## melt-quenched amorphous InGaZnO4 (quench rate 3 K/ps), 11 O atoms (those within 4 Å of the defect) at an O vacancy (charge +2; the missing O was bonded to 3 In; nearest metals In at 2.2 Å, In at 2.3 Å, In at 2.4 Å, Zn at 2.8 Å and Ga at 3.4 Å)
r²SCAN results
remark: not checked against measurements; a learned potential made the glass; includes a lasting rearrangement of the glass; without the cell's charged background, about 0.2 eV higher per unit of positive charge
mean O 1s ΔBE (initial state, same atoms, defective minus defect-free): 0.27 eV

## Zn/Si co-doped zinc-blende GaN (25% Zn and 25% Si, as fractions of cation sites), stress-free, one quasi-random Ga24Zn12Si12N48 cell
HSE06 on r2SCAN+rVV10 geometries results
remark: this method missed its lab check
calculated energy band gap (counting any defect levels): 2.69 eV

## reaction of adsorbed Si2H6 with adsorbed F to give adsorbed SiH3SiH2 and adsorbed HF on Ir(111) pre-covered with 7.8 F atoms per nm², 1.03 nm² cell
harmonic transition-state theory on rev-vdW-DF2 results
remark: this method missed its lab check on clean surfaces' barriers; an adsorbed state may be short-lived; only a state on top of the layer, and a chemisorbed one may have been missed; it may split as it lands; only an estimate, as no saddle converged; may be too fast, as any rise to the separated fragments isn't counted; a reactant or product has no intact minimum
200 °C forward rate constant per site at unit coverages, log10(k/s⁻¹): 13.0
300 °C forward rate constant per site at unit coverages, log10(k/s⁻¹): 13.1
400 °C forward rate constant per site at unit coverages, log10(k/s⁻¹): 13.1

## β-Si3N4(0001) with 6.0 OH and 6.0 NH per nm², reaction O-[C4H12NSi]* + Hf(NMe2)4 → O-Hf(NMe2)3* + [C4H12NSi]NMe2 (Hf(NMe2)4 = tetrakis(dimethylamido)hafnium) at a full inhibitor layer of bis(dimethylamino)dimethylsilane (bound by SiMe2(NMe2)2 + H* → SiC4H12N* + C2H7N; 2.0 per nm²), less one molecule per cell,, 1.50 nm² cell, gas at 10 Pa
transition-state theory on r2SCAN+rVV10 results
remark: not checked against measurements; a structure isn't fully relaxed; an upper limit; from a constrained structure, not a true saddle; the slab has a lower form; the true top may be higher; with estimated vibrations
log10 of the prefactor of the reaction from the adsorbed state in s⁻¹ at 250 °C: 11.1
base-10 logarithm of the unimolecular rate constant from the adsorbed state in s⁻¹ at 250 °C: -6.9

## a-Al2O3 with an OH site density of 7.2 sites/nm², reaction Si(nBu)(OH)3 → C4H11O3Si* + H* (by O-H scission; Si(nBu)(OH)3 = butyltrihydroxysilane), 1.11 nm² cell
ωB97M-V//r2SCAN+rVV10 results
remark: r2SCAN+rVV10 missed its lab check on barriers; crowded by its periodic images; one patch of a glass that a learned potential made; the slab has a lower form
activation energy from the adsorbed state: 0.70 eV
energy of the transition state with respect to the separated reactants: -1.32 eV

## amorphous In-Ga-Zn oxide (In:Ga:Zn = 1:2:1), O atom (bonded to 1 In, 1 Ga and 1 Zn; 3.99 Å from the defect) at an O vacancy holding two H (charge +2; as one H on metal and a hydroxyl; the missing O was bonded to 1 Ga and 3 Zn; nearest metals Zn at 1.8 Å, Zn at 1.9 Å, Zn at 2.1 Å, Ga at 2.4 Å and In at 3.4 Å)
r²SCAN results
remark: such values missed their lab check; a learned potential made the glass
nuclear quadrupole coupling constant C_Q of ¹⁷O: 4.12 MHz
EFG asymmetry parameter η: 0.63

## cluster of 2 Cu atoms on the 2×1-reconstructed Ge(100) surface with one H adsorbed on each dimer atom, lowest form found, unreacted with the surface
HSE06+D3(BJ)//r2SCAN+rVV10 results
remark: the same calculation in r2SCAN+rVV10 missed its lab check; rests on an intact structure that is metastable against reacting with the surface
average binding energy per atom of the supported cluster, free-atom reference (positive = bound): 2.00 eV

## sublimation Zr2(C8H13O3)2(OiPr)6(s) → Zr2(C8H13O3)2(OiPr)6(g) (C8H13O3 has SMILES CC([O-])=CC(=O)OC(C)(C)C), molecular crystal, space group P-1, 2 formula units per primitive cell
PBE0-D4//rev-vdW-DF2 results
remark: the same calculation in rev-vdW-DF2 missed its lab check on differences between like compounds
static sublimation energy without vibrational contributions: 150.1 kJ mol⁻¹
molar sublimation enthalpy Δ_subH_m(298 K): 147.2 kJ mol⁻¹
D4 dispersion correction to the static sublimation energy: 180.1 kJ mol⁻¹